Simulation summary

diamond-cubic Ge (Fd-3m), O on Ge's site, neutral, O relaxed off the site, 1e20 defects/cm³ by HSE06 (partly with r2SCAN force constants) + T-matrix and Boltzmann transport (remark: the same calculation in r2SCAN missed its lab check; from a small supercell, whose images affect the defect strongly; rough, as an atom is too loosely held to be harmonic; rough, as it relaxed to another structure than r2SCAN's; that move may be an artifact of one k-point; rough, as its distortion may be an artifact of one k-point) => phonon heat conductivity at a temperature of 200 K 25.5 W m-1 K-1, phonon heat conductivity at a temperature of 400 K 17.2 W m-1 K-1, phonon heat conductivity at a temperature of 600 K 13.2 W m-1 K-1
B3 aluminum phosphide, As$_{Al}$ center, neutral, 1e20 defects/cm³ by PBEsol (partly with r2SCAN force constants) + T-matrix and Boltzmann transport (remark: the same calculation in r2SCAN missed its lab check; from a small supercell, whose images affect the defect strongly) => phonon heat conductivity at a temperature of 200 K 46.1 W m-1 K-1, phonon heat conductivity at a temperature of 400 K 26.9 W m-1 K-1, phonon heat conductivity at a temperature of 600 K 19.2 W m-1 K-1
3C-silicon carbide, Ca$_{Si}$ center, charge -1, 1 unpaired electron, no free-carrier scattering, 1e20 defects/cm³ by HSE06 (partly with r2SCAN force constants) + T-matrix and Boltzmann transport (remark: the same calculation in r2SCAN missed its lab check on dopants that give free carriers; the defect's scattering is probably a little low; leaves out scattering by the defect's spin or reorientation; may not be converged in the phonon mesh; from a small supercell, whose images affect the defect strongly) => phonon heat conductivity at a temperature of 200 K 311 W m-1 K-1, phonon heat conductivity at a temperature of 400 K 177 W m-1 K-1, phonon heat conductivity at a temperature of 600 K 127 W m-1 K-1
β-silicon nitride (P6$_3$/m, #176), O$_{N}$ center, 2c (on the threefold axis) N site, charge +1, no free-carrier scattering, 1e20 defects/cm³, averaged over directions by r2SCAN + T-matrix and Boltzmann transport (remark: this method missed its lab check on dopants that give free carriers; the defect's scattering is probably a little low; this method makes the pure crystal's conductivity far too high) => phonon heat conductivity at a temperature of 200 K 333 W m-1 K-1, phonon heat conductivity at a temperature of 400 K 127 W m-1 K-1, phonon heat conductivity at a temperature of 600 K 76.8 W m-1 K-1
diamond (carbon), Nb$_{C}$ center, charge -1, 2 unpaired electrons, no free-carrier scattering, 1e20 defects/cm³ by r2SCAN + T-matrix and Boltzmann transport (remark: this method missed its lab check on dopants that give free carriers; leaves out scattering by the defect's spin or reorientation) => phonon heat conductivity at a temperature of 200 K 645 W m-1 K-1, phonon heat conductivity at a temperature of 400 K 428 W m-1 K-1, phonon heat conductivity at a temperature of 600 K 385 W m-1 K-1
diamond cubic silicon (Fd$\bar{3}$m, #227), Te$_{Si}$ center, charge +2, no free-carrier scattering, 1e20 defects/cm³ by PBEsol (partly with r2SCAN force constants) + T-matrix and Boltzmann transport (remark: the same calculation in r2SCAN missed its lab check on dopants that give free carriers) => phonon heat conductivity at a temperature of 200 K 82.8 W m-1 K-1, phonon heat conductivity at a temperature of 400 K 46.8 W m-1 K-1, phonon heat conductivity at a temperature of 600 K 33.1 W m-1 K-1
wurtzite aluminum nitride, Sb$_{Al}$ center, charge -2, no free-carrier scattering, 1e20 defects/cm³, averaged over directions by PBEsol (partly with r2SCAN force constants) + T-matrix and Boltzmann transport (remark: the same calculation in r2SCAN missed its lab check on dopants that give free carriers; the defect's scattering is probably a little low; from a small supercell, whose images affect the defect strongly) => phonon heat conductivity at a temperature of 200 K 90.3 W m-1 K-1, phonon heat conductivity at a temperature of 400 K 62.5 W m-1 K-1, phonon heat conductivity at a temperature of 600 K 49.3 W m-1 K-1
zinc-blende indium phosphide (F$\bar{4}$3m, #216), O$_{P}$ center, neutral, 1 unpaired electron, 1e20 defects/cm³ by HSE06 (partly with r2SCAN force constants) + T-matrix and Boltzmann transport (remark: the same calculation in r2SCAN missed its lab check; leaves out scattering by the defect's spin or reorientation) => phonon heat conductivity at a temperature of 200 K 69.7 W m-1 K-1, phonon heat conductivity at a temperature of 400 K 35.4 W m-1 K-1, phonon heat conductivity at a temperature of 600 K 22.7 W m-1 K-1
zinc-blende Ge$_{0.5}$Si$_{0.5}$, Pd$_{Si}$ center, ordered model, neutral, 1e20 defects/cm³ by r2SCAN + T-matrix and Boltzmann transport (remark: this method missed its lab check; may not be converged in the phonon mesh; rough, as its electronic state depends on the k-points; the real, disordered material conducts heat much less well; rough, as an atom is too loosely held to be harmonic) => phonon heat conductivity at a temperature of 200 K 20.1 W m-1 K-1, phonon heat conductivity at a temperature of 400 K 16.9 W m-1 K-1, phonon heat conductivity at a temperature of 600 K 14.5 W m-1 K-1
cubic boron arsenide (F$\bar{4}$3m, #216), F$_{i}$ center, charge +1, no free-carrier scattering, 1e20 defects/cm³ by r2SCAN + T-matrix and Boltzmann transport (remark: this method missed its lab check on dopants that give free carriers; rough, as an atom is too loosely held to be harmonic; its structure depends on the supercell's size) => phonon heat conductivity at a temperature of 200 K 228 W m-1 K-1, phonon heat conductivity at a temperature of 400 K 144 W m-1 K-1, phonon heat conductivity at a temperature of 600 K 115 W m-1 K-1
zinc-blende GaAs (F-43m), interstitial Zn, charge +2, no free-carrier scattering, 1e20 defects/cm³ by r2SCAN + T-matrix and Boltzmann transport (remark: this method missed its lab check on dopants that give free carriers; the defect's scattering is probably a little low) => phonon heat conductivity at a temperature of 200 K 33.6 W m-1 K-1, phonon heat conductivity at a temperature of 400 K 19.2 W m-1 K-1, phonon heat conductivity at a temperature of 600 K 13.5 W m-1 K-1
zinc-blende indium arsenide, Ga$_{In}$ center, neutral, 1e20 defects/cm³ by r2SCAN + T-matrix and Boltzmann transport (remark: this method missed its lab check; the host's gap nearly or wholly closes in this functional) => phonon heat conductivity at a temperature of 200 K 30.4 W m-1 K-1, phonon heat conductivity at a temperature of 400 K 14.5 W m-1 K-1, phonon heat conductivity at a temperature of 600 K 9.05 W m-1 K-1